Calculated properties

Compound; Symmetry; Theory; Calculated band gap [eV]; measured
Sr₃LuBi₃; P2₁3, cubic; HSE; 1.0; -
MgBe2S3; I-4m2; HSE; 4.1; -
chalcopyrite lithium indium telluride; -; GW (G₀W₀@r²SCAN); 2.7; band gap 1.5 eV (tetragonal, direct)
LuScTe₂Se₂; C2/c, monoclinic; HSE; 1.1; -
Pd₃S₄; Pm3̄n, cubic; r²SCAN; 0.0; -
Ag₃TaTe₄; P4̄3m, cubic; HSE; 1.9; -
Rb₄TeO₅; P1̄, triclinic; HSE; 3.2; -
calcite-type magnesium carbonate; -; HSE; 7.2; -
hexagonal lanthanum(III) oxide; P3̄m1, trigonal; an optimally tuned hybrid with spin-orbit coupling; 5.8; band gap 6.0 eV (indirect, approximate)
SbTe2; P21/c; HSE; 0.6; -
Mg₄HgCd₂ZnSb₁₆; I222, orthorhombic; HSE; 0.9; -
wolframite indium tantalate; -; DD-r²SCANH with spin-orbit coupling; 6.2; -
Pb₂Bi₂Te₂Se₂S; P3̄m1, trigonal; HSE06+D3; 0.5; -
scandium zirconate; P1̄, triclinic; r²SCAN; 4.6; -
CdInGeAsSeCl₂; P3̄m1, trigonal; HSE; 1.4; -
MgZnTi₂O₆; R3, rhombohedral; HSE; 5.0; -
MnFeB₄; Pmc2₁, orthorhombic; r²SCAN; 0.0; -
Lu₂CrTh₃O₁₂; P4̄2m, tetragonal; HSE; 3.5; -
LiCuH₂; R3̄m, rhombohedral; DD-r²SCANH with spin-orbit coupling; 1.1; -
LiRu7Rh4; P-6m2; GGA-PBEsol; 0.0; -
ZrSn2O6; P42/mnm; GGA-PBEsol; 2.4; -
Sn₂GeTe₃; Cmc2₁, orthorhombic; HSE; 0.7; -
CuBe2AlS4; I-4; HSE; 3.5; -
K2InGaSn4; P21; HSE; 0.7; -